{"compound": "ordered In0.625Ga0.375P0.5As0.5", "space_group": "Cm", "method": "r²SCAN", "reciprocal of the direction-averaged inverse hole effective mass [m_e]": 0.150, "energy of mixing ΔE_mix (reference states: In2PAs and Ga2PAs, both in space group Pmc21) [meV atom⁻¹]": 26.45}
{"compound": "Li4Fe3CoO8", "space_group": "C2/m", "method": "GGA-PBEsol", "lattice parameter a [Å]": 10.06, "b lattice parameter [Å]": 5.578, "c-axis length [Å]": 4.909}
{"compound": "Sr2IrGa2", "space_group": "C2/m", "method": "HSE12s", "density of states N(E) averaged over approximately EF ± 0.4 eV [states/eV per atom]": 0.557}
{"compound": "AuCu2NiSn2 (100) surface", "space_group": "C2/m", "system": "13.0 Å slab", "method": "GGA-PBEsol", "work function Φ [eV]": 4.55}
{"compound": "PtPd8As2", "space_group": "P-1", "system": "neutral palladium vacancy (VPd) (next to 2 As), simulation box of 33 atoms", "method": "SOGGA", "density of states N(E) averaged over approximately EF ± 0.4 eV [states/eV per atom]": 0.737}
{"compound": "ZrTaO4", "space_group": "P-1", "method": "BEEF-vdW", "density of states N(E) averaged over approximately EF ± 0.4 eV [states/eV per atom]": 0.487}
{"compound": "RbH3O2", "space_group": "Cc", "system": "phosphorus substitutional on oxygen (PO) (3-fold site), on 1 of 12 sublattice sites", "method": "HSE", "lattice parameter a [Å]": 4.418, "b lattice parameter [Å]": 12.15, "c-axis length [Å]": 6.021, "mean shortest interatomic distance from the doping site [Å]": 1.427, "volume change per atom [%]": 12.91}
{"compound": "BaPdGa6", "space_group": "P4/mmm", "system": "lithium substitutional on palladium (LiPd), on 1 of 4 sublattice sites", "method": "GGA-PBEsol", "density of states N(E) averaged over approximately EF ± 0.4 eV [states/eV per atom]": 0.314}
{"compound": "La2RuSi", "space_group": "R3m", "system": "neutral ruthenium vacancy (VRu), 28-atom simulation cell, with respect to the elemental phases", "method": "PET-MAD-S 1.6 (machine-learned potential)", "E_f [eV]": 1.53}
{"compound": "Ir3Rh", "space_group": "Pm-3m", "system": "(111) surface, 13.2 Å film", "method": "r²SCAN", "work function Φ [eV]": 5.43}
{"compound": "TaNbWRu (110) surface", "space_group": "F-43m", "system": "9.0 Å slab", "method": "HSE", "density of states N(E) averaged over approximately EF ± 0.2 eV [states/eV per atom]": 0.584}
{"compound": "SrZnOTe", "space_group": "Cmc21", "system": "(100) surface, 6.4 Å film", "method": "r²SCAN", "CBM depth below vacuum [eV]": 2.35}